HfTiS2Se2 (space group Pm, monoclinic), two-dimensional structure, 1L; PBEsol (remark: doubtful); density of electronic states g(E) within roughly 0.2 eV on either side of the Fermi level: 0.125 states/eV per atom
hcp silver(10-10) surface (space group P6_3/mmc, hexagonal), 14.9 Å slab; SCC-DFTB (tight binding); density of electronic states g(E) within roughly 0.2 eV on either side of the Fermi level: 0.319 states/eV per atom
hcp hafnium(10-10) surface, 11.0 Å slab; r²SCAN; density of electronic states g(E) within roughly 0.2 eV on either side of the Fermi level: 1.231 states/eV per atom
HfTa2C3 (space group P-3m1), (10-10) surface, 8.3 Å film; PBEsol; density of electronic states g(E) within roughly 0.2 eV on either side of the Fermi level: 0.353 states/eV per atom
NiAg2Al5(110) surface (space group Pmm2, orthorhombic), 9.3 Å slab; PBEsol; density of electronic states g(E) within roughly 0.2 eV on either side of the Fermi level: 0.337 states/eV per atom
NbW3(010) surface (space group Cmmm, orthorhombic), 6.7 Å slab; revPBE (remark: doubtful); density of electronic states g(E) within roughly 0.2 eV on either side of the Fermi level: 0.907 states/eV per atom
KHg2 (space group Imma), (110) surface, 8.6 Å film; r²SCAN (remark: doubtful); density of electronic states g(E) within roughly 0.2 eV on either side of the Fermi level: 0.386 states/eV per atom
WRh3(0001) surface (space group P6_3/mmc, hexagonal), 8.7 Å slab; BLYP; density of electronic states g(E) within roughly 0.2 eV on either side of the Fermi level: 1.125 states/eV per atom
C54 titanium digermanide; optB88-vdW; density of electronic states g(E) within roughly 0.2 eV on either side of the Fermi level: 0.354 states/eV per atom
rhombohedral vanadium(III) oxide; optB88-vdW (remark: doubtful); density of electronic states g(E) within roughly 0.2 eV on either side of the Fermi level: 0.269 states/eV per atom; spin polarization near E_F: 29.55 %
Cu3Au-type HfRh3(111) surface, 11.2 Å slab; r2SCAN+D3(BJ); density of electronic states g(E) within roughly 0.2 eV on either side of the Fermi level: 0.924 states/eV per atom
MoN (space group P63/mmc), (11-20) surface, 5.7 Å film; PBE; density of electronic states g(E) within roughly 0.2 eV on either side of the Fermi level: 0.599 states/eV per atom